compound  system  method  remark  Gibbs energy change under standard-state conditions at 25 °C [kJ/mol]
aqueous conversion of [Pb(C2H7NO)(H2O)3]²⁺ (square pyramidal, singlet, ligand bound by 1 alcohol OH and 1 amine N, protonated at coordinated alcohol O) to [Pb(C2H7NO)(H2O)4]²⁺ (pentagonal pyramidal, singlet, ligand bound by 1 alcohol OH and 1 amine N, protonated at coordinated alcohol O)  balanced by liquid water; ligand, in any protonation state: ethanolamine  ωB97M-V/SMD//B3LYP-D4 with 12 explicit outer waters and a learned potential's vibrations  not checked against measurements; unsure by about 10 kJ/mol; a structure keeps a stray imaginary mode  11.0
the aqueous conversion of [Y(C2H5O7P2)(OH)(H2O)6]⁻ (dodecahedral, singlet, ligand bound by 1 phosphoryl O, protonated at alcohol O and phosphoryl O) to [Y(C2H5O7P2)(OH)(H2O)5]⁻ (square antiprismatic, singlet, ligand bound by 2 phosphoryl O, protonated at alcohol O and phosphoryl O)  balanced by liquid water; ligand, in any protonation state: 1-hydroxyethane-1,1-diphosphonate  r²SCAN-D4/SMD//B3LYP-D4 with no outer waters  not checked against measurements  -7.7
aqueous conversion of [In(NH3)3(H2O)3]³⁺ (octahedral, singlet) to [In(NH3)3(H2O)2]³⁺ (trigonal bipyramidal, singlet)  balanced by liquid water  r²SCAN-D4/SMD//B3LYP-D4 with no outer waters  not checked against measurements  24.8
aqueous conversion of [Ba(C2H6O7P2)(H2O)6] (distorted capped square antiprismatic, singlet, ligand bound by 1 alcohol OH and 2 phosphoryl O, protonated at coordinated alcohol O and phosphoryl O ×2) to [Ba(C2H6O7P2)(H2O)5] (dodecahedral, singlet, ligand bound by 1 alcohol OH and 2 phosphoryl O, protonated at coordinated alcohol O and phosphoryl O ×2)  balanced by liquid water; ligand, in any protonation state: 1-hydroxyethane-1,1-diphosphonate  PBE0-D3(BJ)/SMD//B3LYP-D4 with no outer waters  not checked against measurements  -3.7
the aqueous conversion of [Hf(C4H3O6)(OH)(H2O)3] (capped octahedral, singlet, ligand bound by 1 alcohol O and 2 carboxyl O, protonated at alcohol O) to [Hf(C4H4O6)(OH)2(H2O)2] (pentagonal bipyramidal, singlet, ligand bound by 1 alcohol OH and 2 carboxyl O, protonated at alcohol O and coordinated alcohol O)  balanced by liquid water; ligand, in any protonation state: L-tartrate  r²SCAN-D4/SMD//B3LYP-D4 with no outer waters  not checked against measurements  5.2
aqueous conversion of [In(NO3)(H2O)5]²⁺ (octahedral, singlet, ligand bound by 1 O) to [In(NO3)(H2O)5]²⁺ (pentagonal bipyramidal, singlet, ligand bound by 2 O)  ligand, in any protonation state: nitrate  LC-ωPBE-D3(BJ)/SMD//B3LYP-D4 with no outer waters  not checked against measurements  -1.5
the aqueous conversion of [Ce(C2H3O2)(H2O)7]²⁺ (tricapped trigonal prismatic, doublet, ligand bound by 2 carboxyl O) to [Ce(C2H3O2)(H2O)8]²⁺ (capped square antiprismatic, doublet, ligand bound by 1 carboxyl O)  balanced by liquid water; ligand, in any protonation state: acetate  ωB97M-V/SMD//B3LYP-D4 with no outer waters  not checked against measurements  4.5
the aqueous conversion of [Cu(C5H7O2)(H2O)] (distorted T-shaped, singlet, ligand bound by 2 carbonyl O) to [Cu(C5H7O2)(H2O)2] (T-shaped, singlet, ligand bound by 1 C)  balanced by liquid water; ligand, in any protonation state: acetylacetonate  ωB97M-V/SMD//B3LYP-D4 with no outer waters  not checked against measurements  24.4
aqueous conversion of [Zn(C7H6N2)(OH)(H2O)2]⁺ (tetrahedral, singlet, ligand bound by 1 ring N, protonated at ring N) to [Zn(C7H5N2)(H2O)5]⁺ (octahedral, singlet, ligand bound by 1 ring N)  balanced by liquid water; ligand, in any protonation state: benzimidazole  r²SCAN-D4/SMD//B3LYP-D4 with no outer waters  not checked against measurements  15.0
aqueous conversion of [Sc(H2PO4)(H2O)5]²⁺ (octahedral, singlet, ligand bound by 1 phosphoryl O, protonated at phosphoryl O ×2) to [Sc(H2PO4)(H2O)7]²⁺ (dodecahedral, singlet, ligand bound by 1 phosphoryl O, protonated at phosphoryl O ×2)  balanced by liquid water; ligand, in any protonation state: phosphate  LC-ωPBE-D3(BJ)/SMD//B3LYP-D4 with no outer waters  not checked against measurements  34.6
aqueous conversion of [Ni(C6H12NO4)(H2O)2]⁺ (octahedral, triplet, ligand bound by 2 alcohol OH, 1 amine N and 1 carboxyl O, protonated at coordinated alcohol O ×2) to [Ni(C6H12NO4)(H2O)3]⁺ (octahedral, triplet, ligand bound by 1 alcohol OH, 1 amine N and 1 carboxyl O, protonated at alcohol O and coordinated alcohol O)  balanced by liquid water; ligand, in any protonation state: bicinate  ωB97M-V/SMD//B3LYP-D4 with no outer waters  not checked against measurements  11.0
aqueous conversion of [In(HO2)(H2O)5]²⁺ (octahedral, singlet, ligand bound by 1 O, protonated at O) to [In(HO2)(H2O)6]²⁺ (capped octahedral, singlet, ligand bound by 1 O, protonated at O)  balanced by liquid water; ligand, in any protonation state: peroxide  LC-ωPBE-D3(BJ)/SMD//B3LYP-D4 with no outer waters  not checked against measurements  21.7
aqueous conversion of [MoO2Cl(OH)(H2O)2] (distorted octahedral, singlet) to [MoO2Cl(OH)] (tetrahedral, singlet)  balanced by liquid water  PBE0-D3(BJ)/SMD//B3LYP-D4 with no outer waters  not checked against measurements  -3.1
aqueous conversion of [PbF(OH)(H2O)2] (seesaw, singlet) to [PbF(OH)(H2O)] (trigonal pyramidal, singlet)  balanced by liquid water  PBE0-D3(BJ)/SMD//B3LYP-D4 with no outer waters  not checked against measurements  -6.9
aqueous conversion of [ZrF3(OH)(H2O)4] (dodecahedral, singlet) to [ZrF3(OH)(H2O)2] (octahedral, singlet)  balanced by liquid water  ωB97M-V/SMD//B3LYP-D4 with no outer waters  not checked against measurements  -27.0
aqueous conversion of [In(C2H3N3)(OH)(H2O)4]²⁺ (octahedral, singlet, ligand bound by 1 ring N, protonated at ring N) to [In(C2H3N3)(OH)(H2O)5]²⁺ (pentagonal bipyramidal, singlet, ligand bound by 1 ring N, protonated at ring N)  balanced by liquid water; ligand, in any protonation state: 1,2,3-triazole  ωB97M-V/SMD//B3LYP-D4 with 12 explicit outer waters and a learned potential's vibrations  not checked against measurements; unsure by about 10 kJ/mol  23.0